tungsten (W) [Pm-3n], nickel impurity atoms dissolved / PBEsol on r²SCAN geometries (remark: the same calculation in r2SCAN missed its lab check) / Q_int (equilibrium, from the most stable site) 4.81 eV
ditungsten carbide (W2C) [P-31m], tin impurity atoms dissolved, element-rich limits at μi = μi(pure element) or where a vacancy formation energy reaches zero, other compounds neglected / optB86b-vdW on r²SCAN geometries (remark: not checked against measurements; a lower, disordered structure isn't counted; this route is in doubt) / W-rich equilibrium activation enthalpy of interstitial diffusion, with its most stable site as the zero of energy 5.40 eV / C-rich equilibrium activation enthalpy of interstitial diffusion, with its most stable site as the zero of energy 5.48 eV
VN [P-6m2], dissolved Fe, rich limits set by the pure elements or spontaneous vacancies, ignoring other compounds / r2SCAN (remark: not checked against measurements) / V-rich equilibrium activation enthalpy of interstitial diffusion, with its most stable site as the zero of energy 7.24 eV / N-rich equilibrium activation enthalpy of interstitial diffusion, with its most stable site as the zero of energy 9.95 eV
tungsten carbide (WC) [P-6m2], rhodium impurity atoms dissolved, element-rich limits at μi = μi(pure element) or where a vacancy formation energy reaches zero, other compounds neglected / RPBE on r²SCAN geometries (remark: not checked against measurements) / W-rich equilibrium activation enthalpy of interstitial diffusion, with its most stable site as the zero of energy 9.29 eV / C-rich equilibrium activation enthalpy of interstitial diffusion, with its most stable site as the zero of energy 9.70 eV
HfB2 [P6/mmm], dissolved W, rich limits set by the pure elements or spontaneous vacancies, ignoring other compounds / optB86b-vdW on r²SCAN geometries (remark: not checked against measurements; may not be converged with the cell's size; this route is in doubt) / Hf-rich equilibrium activation enthalpy of interstitial diffusion, with its most stable site as the zero of energy 12.93 eV / B-rich equilibrium activation enthalpy of interstitial diffusion, with its most stable site as the zero of energy 16.06 eV
MoC [P-6m2], dissolved Os, rich limits set by the pure elements or spontaneous vacancies, ignoring other compounds / optB86b-vdW on r²SCAN geometries (remark: not checked against measurements) / Mo-rich equilibrium activation enthalpy of interstitial diffusion, with its most stable site as the zero of energy 10.31 eV / C-rich equilibrium activation enthalpy of interstitial diffusion, with its most stable site as the zero of energy 10.76 eV
zirconium disilicide (ZrSi2) [Cmcm], molybdenum impurity atoms dissolved, element-rich limits at μi = μi(pure element) or where a vacancy formation energy reaches zero, other compounds neglected / RPBE on r²SCAN geometries (remark: not checked against measurements) / Zr-rich equilibrium activation enthalpy of interstitial diffusion, with its most stable site as the zero of energy 3.43 eV / Si-rich equilibrium activation enthalpy of interstitial diffusion, with its most stable site as the zero of energy 4.13 eV
trimolybdenum silicide (Mo3Si) [Pm-3n], iridium impurity atoms dissolved, element-rich limits at μi = μi(pure element) or where a vacancy formation energy reaches zero, other compounds neglected / PBEsol on r²SCAN geometries (remark: not checked against measurements) / Mo-rich equilibrium activation enthalpy of interstitial diffusion, with its most stable site as the zero of energy 7.51 eV / Si-rich equilibrium activation enthalpy of interstitial diffusion, with its most stable site as the zero of energy 6.87 eV
molybdenum disilicide (MoSi2) [I4/mmm], manganese impurity atoms dissolved, element-rich limits at μi = μi(pure element) or where a vacancy formation energy reaches zero, other compounds neglected / optB86b-vdW on r²SCAN geometries (remark: not checked against measurements; may not be converged with the cell's size; this route is in doubt) / Mo-rich equilibrium activation enthalpy of interstitial diffusion, with its most stable site as the zero of energy 5.44 eV / Si-rich equilibrium activation enthalpy of interstitial diffusion, with its most stable site as the zero of energy 6.82 eV
tantalum disilicide (TaSi2) [P6222], indium impurity atoms dissolved, element-rich limits at μi = μi(pure element) or where a vacancy formation energy reaches zero, other compounds neglected / PBEsol on r²SCAN geometries (remark: not checked against measurements) / Ta-rich equilibrium activation enthalpy of interstitial diffusion, with its most stable site as the zero of energy 6.59 eV / Si-rich equilibrium activation enthalpy of interstitial diffusion, with its most stable site as the zero of energy 5.72 eV
titanium monosilicide (TiSi) [Pnma], nickel impurity atoms dissolved, element-rich limits at μi = μi(pure element) or where a vacancy formation energy reaches zero, other compounds neglected / optB86b-vdW on r²SCAN geometries (remark: not checked against measurements) / Ti-rich equilibrium activation enthalpy of interstitial diffusion, with its most stable site as the zero of energy 4.03 eV / Si-rich equilibrium activation enthalpy of interstitial diffusion, with its most stable site as the zero of energy 2.60 eV
Ni2Si [Pnma], dissolved Pt, rich limits set by the pure elements or spontaneous vacancies, ignoring other compounds / r2SCAN (remark: not checked against measurements; this route is in doubt) / Ni-rich equilibrium activation enthalpy of interstitial diffusion, with its most stable site as the zero of energy 4.36 eV / Si-rich equilibrium activation enthalpy of interstitial diffusion, with its most stable site as the zero of energy 5.15 eV